{"formula": "KO3I", "sg": "P2_1/m", "case": "(010) facet, thickness t = 9.6 Å", "xc": "HSE", "ionization energy [eV]": 7.23}